Computed values

* antiperovskite Sr3PbO: DFT (LDA) energy of formation -1.80 eV/atom
* SrScCuTe3 in No. 11: DFT-PBEsol energy of formation -1.12 eV/atom
* NbWSi in No. 62: PET-OMat-S (machine-learned potential) energy of formation -0.42 eV/atom
* Mg2Zn3S4Te in No. 160: mBEEF (remark: doubtful: it includes the strain energy of another functional's geometry) energy of formation -0.99 eV/atom
* niobium monocarbide (NbC) in No. 63: DFT-PBEsol energy of formation -0.26 eV/atom; vs experimental value: NbC (NaCl-type, Fm-3m): formation enthalpy = -140 kJ/mol
* NiRhPt4Al6 in No. 139: DFT-PBEsol energy of formation -0.90 eV/atom
* AuSn2Sb in No. 160: optB88-vdW (remark: doubtful: it includes the strain energy of another functional's geometry) energy of formation 0.06 eV/atom
* BTO (BaTiO3) in No. 11: DFT-r2SCAN energy of formation -3.34 eV/atom; vs experimental value: BaTiO3 (P4mm): formation enthalpy = -1659.8 kJ/mol, or -3.4405 eV/atom (298 K)
* SnHg3Se2Te2 in Fmm2: DFT-HSE06 energy of formation -0.16 eV/atom
* KAlS2 in No. 119: DFT (LDA) (remark: doubtful: it includes the strain energy of another functional's geometry) energy of formation -1.36 eV/atom
* Mg2Pd3Sn2 in R3m: DFT-r2SCAN energy of formation -0.64 eV/atom
* Ti4AuGaC2 in P-6m2: AM05 energy of formation -0.74 eV/atom
* Nb2Se in No. 129: rev-vdW-DF2 energy of formation -0.53 eV/atom
* CsRb3Cl8 in No. 8: PBEsol+D3(BJ) (remark: doubtful: it includes the strain energy of another functional's geometry) energy of formation -1.52 eV/atom
* Sr2AgSb in R-3m: DFT (LDA) energy of formation -0.78 eV/atom
* Ti2PtPdGa2 in No. 187: DFT-r2SCAN energy of formation -0.79 eV/atom
* Cd2Si2BiAs3 in No. 5: DFT-PBEsol energy of formation 0.01 eV/atom
* antiperovskite Ni3InN: DFT-HSE06 energy of formation -0.20 eV/atom
* TaW5 in No. 164: DFT-HSE06 energy of formation -0.07 eV/atom
* MoRh2Al in No. 123: DFT-r2SCAN energy of formation -0.65 eV/atom
* lithium niobate-type zinc metagermanate: r2SCAN+D3(BJ)-ATM energy of formation -1.72 eV/atom
* Ba3LaY3O9 in R3: DFT-r2SCAN energy of formation -3.42 eV/atom
* Sn2Si3 in C2/m: DFT-r2SCAN energy of formation 0.12 eV/atom
* WPtGe in No. 129: DFT (LDA) energy of formation -0.06 eV/atom
* CaLaAuZn in No. 216: DFT-r2SCAN energy of formation -0.59 eV/atom
* In4Te3N in No. 221: MS-B86bl energy of formation 0.35 eV/atom
* Mo3Ni in Pm-3n: DFT (LDA) energy of formation 0.02 eV/atom
* RhPtZnIn in Pmmm: PET-MAD-S 1.6 (machine-learned potential) energy of formation -0.52 eV/atom
* Zn2GeO4 in Imma: DFT (LDA) (remark: doubtful: it includes the strain energy of another functional's geometry) energy of formation -1.85 eV/atom
* Ag4Cd2Si2Se7S in Pm: MS-PBEl (remark: doubtful: it includes the strain energy of another functional's geometry) energy of formation -0.33 eV/atom
* Zr2SnSe3Te3 in P3m1: DFT-HSE06 (remark: doubtful: it includes the strain energy of another functional's geometry) energy of formation -0.95 eV/atom
* Na2SrSnCl6 in No. 146: DFT (LDA) energy of formation -1.91 eV/atom